According to LAK on r2SCAN geometries, a Ga atom (bonded to 4 O and 1 H; to 5 O without the defect; 1.93 Å from the defect) at an O vacancy with one H 2.9 Å away (charge -1; as H on metal; the missing O was bonded to 3 Ga; the metals nearest to the vacant site are Ga at 1.3 Å, Ga at 1.6 Å, Ga at 2.6 Å, Ga at 3.5 Å and Ga at 3.5 Å) in amorphous Ga2O3 (remark: such values missed their lab check; a learned potential made the glass; metals trap two of the electrons) has a quadrupole coupling C_Q of ⁷¹Ga of -20.5 MHz.